Calculated properties

aqueous [Ag(C3H3N2)2]⁻, linear, singlet, ligand bound by 2 ring N; ligand, in any protonation state: pyrazole; B3LYP-D4/C-PCM with no outer waters; bond length from Ag to the ligand's ring N 2.074 Å